alpha-aluminum(III) oxide, substitutional Fe impurity at the Al site, charge -1, spin 2, about C1 symmetry, nucleus: Al with 6 O at 1.86 to 1.98 Å, 3.43 Å from the atom with the most spin by r2SCAN on HSE06 geometries (remark: the isotropic part lacks core polarization) => ²⁷Al isotropic hyperfine coupling constant 2.03 MHz, ²⁷Al anisotropic hyperfine constant b (A∥ = a + 2b) 0.61 MHz